When the CuNi2 (001) surface (I41/amd, no. 141) (5.2 Å thin film) is calculated with EAM (force field), the surface energy σ is 2.85 J/m2.

We ran DFT (LDA) on AgZr2Se4 (I41/amd, no. 141) and found that its density of states N(E) averaged over approximately EF ± 0.4 eV is 0.452 states/eV per atom.